Calculated properties

Calculations on a surface O atom (bonded to 2 H and Zn; donating an H bond to O; 0.6 Å above the adsorbate-free surface's top heavy atom) beside intact adsorbed BCl3 on hydroxyl-terminated wurtzite ZnO(0001) with bridging OH at a surface density of 5.6 nm⁻² (0.92 nm⁻² coverage) with r²SCAN on r²SCAN+rVV10 geometries (remark: the slab has an unscreened polarization field; at best metastable, as a reacted form is lower; a bond of the surface opens) yield a Bader charge on O in the ground state of -1.28 e and a Bader charge of O with the core hole (hole charge included) of -0.80 e.